Simulation summary

Σ5 (430)/(100)[001] asymmetric tilt grain boundary in bcc Ta / DFT-r2SCAN / minimum Ta-Ta distance: 2.64 angstrom